{"formula": "Si7C", "sg": "P-43m", "xc": "PET-OMat-S (machine-learned potential)", "ΔE_mix vs. Fd-3m C and Fd-3m Si [meV/atom]": 160.9}